First-principles data

Task: estimate the PBEsol+DMFT result for ZrV2S in No. 63.
Answer: maximum dynamically screened moment of a d shell in the paramagnetic state 0.170 Bohr magnetons, maximum equal-time d-shell moment 1.858 Bohr magnetons and quasiparticle mass enhancement 1.224

Q: What does DFT-r2SCAN give for Ir4HgGa3 in No. 123?
A: The mean atomic volume is 14.8 Å³ per atom.